HSE run on wurtzite OZn in P6₃mc, Li_Zn-V_Zn pair, charge -2, spin 1/2, about C1 symmetry, nucleus: Zn with 4 O at 1.94 to 1.99 Å, 3.48 Å from the atom with the most spin (remark: the isotropic part lacks core polarization) finished: smallest-magnitude principal value of the ⁶⁷Zn hyperfine tensor = -0.80 MHz, zinc-67 hyperfine interaction along the principal axis of intermediate coupling strength = -1.05 MHz, principal component of A(⁶⁷Zn) with the largest absolute value = -1.11 MHz